Simulation summary

Within HSE03, the cadmium magnesium oxide CdMg3O4 (Pmm2, no. 25) is found to have a computed smallest direct gap of 3.060 eV and a median energy of the optical transitions of 9.688 eV.

the yttrium copper hafnium nitride YCuHf2N4 (Cmcm, no. 63) was studied in HISS, where its computed smallest direct gap equals 1.531 eV.

Na2SeS (P63mc, no. 186) (under biaxial strain of +1.6% in the (10-10) plane) was studied in r2SCAN meta-GGA, where its computed smallest direct gap equals 1.059 eV.

Be2CdSe3 (Cc) (on the lattice of Be2ZnSe3) was studied in WC, where its computed smallest direct gap equals 2.526 eV.

Within M08-HX, the zinc niobium vanadium oxide ZnNbVO6 (Cm, no. 8) (uniaxial strain ∥ [100]: -1%) is found to have a computed smallest direct gap of 7.431 eV.

Within HSE06 hybrid DFT, Na2TlAsO4 (I-42m, no. 121) is found to have a computed smallest direct gap of 4.516 eV and a hole mass (harmonic mean over directions) of 1.090 m_e.

hexagonal La2O3 (P-3m1, no. 164) (strained +2.4% in shear between [0001] and [1-100]) was studied in HSE06 hybrid DFT, where its computed smallest direct gap equals 5.430 eV, its energy relative to the unstrained cell equals 1.905 meV/atom and its shear stress equals 1.529 GPa. When La2O3 (C-form, Ia-3) is measured, the optical gap is 5.6 eV (film, onset of strong absorption, UV absorption edge).

Within SCAN0, Ba2HfOS3 (Immm) (-1% biaxial strain in the (001) plane) is found to have a computed smallest direct gap of 3.451 eV.

Within HSE12s, the cadmium hafnium oxide Cd6HfO8 (Fm-3m, no. 225) (under 2 GPa pressure) is found to have a computed smallest direct gap of 1.890 eV.

Ba6ZrO8 (Fm-3m) was studied in DFT-LDA, where its computed smallest direct gap equals 2.514 eV.

Within HSE06 hybrid DFT, the gallium sulfide Ga2S3 (I41md, no. 109) (uniaxial strain ∥ [001]: -1%) is found to have a computed smallest direct gap of 3.774 eV, an energy relative to the unstrained cell of 0.530 meV/atom and a uniaxial stress, positive in tension of -0.668 GPa. Experimentally, unstrained Ga2S3 (Cc) has a band gap of 3.2 eV.

C18H18Br2N2O2 (P-1, no. 2) was studied in sX-LDA, where its computed smallest direct gap equals 4.048 eV and its hole mass (harmonic mean over directions) equals 3.659 m_e.

Al2Se3 (I41md) was studied in mBJ+SOC, where its computed smallest direct gap equals 3.509 eV. Experimentally, Al2Se3 (wurtzite, P63mc) has a band gap of 3.1 eV (298 K).

the silver scandium selenide AgScSe2 (P3m1, no. 156) (in the unit cell of AgAlSe2) was studied in HSE06 hybrid DFT, where its computed smallest direct gap equals 1.772 eV and its hole mass (harmonic mean over directions) equals 0.300 m_e.

C6H2Cl2O4 (P21/c, no. 14) (under biaxial strain of +1% in the (001) plane) was studied in DD-r²SCANH, where its computed smallest direct gap equals 3.405 eV.

Within r2SCAN meta-GGA, AgAlSe2O8 (C2/m, no. 12) (under 4 GPa pressure) is found to have a computed smallest direct gap of 2.136 eV.

Within DD-RSH-CAM, Cu2ZnCdGa2S6 (P1, no. 1) (under biaxial strain of +1.2% in the (001) plane) is found to have a computed smallest direct gap of 2.192 eV.

Within MN12-SX, the gallium aluminum telluride GaAlTe2 (I4/mcm, no. 140) is found to have a computed smallest direct gap of 1.381 eV.

Sr4PBr5 (C2/m, no. 12) was studied in r2SCAN meta-GGA, where its computed smallest direct gap equals 2.393 eV.

MgNbVO6 (Cm) was studied in AM05, where its computed smallest direct gap equals 2.719 eV.

the strontium lead arsenide SrPb2As2 (P-3m1, no. 164) was studied in LDA (VWN) (remark: doubtful: the gap is so narrow that the bands may be crossed or inverted), where its computed smallest direct gap equals 0.471 eV.

Y2ScGaN4 (Pmm2) (on the lattice of Y2ScInN4) was studied in HSEsol, where its computed smallest direct gap equals 1.605 eV.

the sodium aluminum oxide NaAlO2 (P63/mmc, no. 194) (in the unit cell of AgAlO2) was studied in DD-RSH-CAM, where its computed smallest direct gap equals 4.772 eV.

Within MN12-L, MgHg3Se2Te2 (Cmm2, no. 35) (remark: doubtful: the gap is so narrow that the bands may be crossed or inverted) is found to have a computed smallest direct gap of 0.054 eV.